Simulation summary

rev-vdW-DF2 run on one Cs atom on free-standing pristine monolayer 1H-NbS2 (remark: the same calculation in r2SCAN+rVV10 missed its lab check) finished: binding energy (at its deepest site, against the free atom, positive if bound) = 3.77 eV, energy relative to the free atom (at the transition state for passing through) = 10.03 eV, energy relative to bulk Cs (at its deepest site) = -3.05 eV, energy relative to bulk Cs (at the transition state for passing through) = 10.74 eV
r2SCAN+rVV10 with HSE06 band edges run on 2H-molybdenum ditelluride, point defect Sn_Te, at the chemical-potential limit giving the lowest formation energy, Δμ(Sn) = -0.21 eV, Δμ(Te) = -0.35 eV (elemental references) (remark: the defect may not keep this charge in a larger cell; not checked against measurements) finished: formation energy with Fermi level at valence band top (charge +2) = 2.35 eV